DFT results

We ran PBE on a sheet of InCr3O4Cl4 and found that its largest spin moment on one atom is 3.102 μB.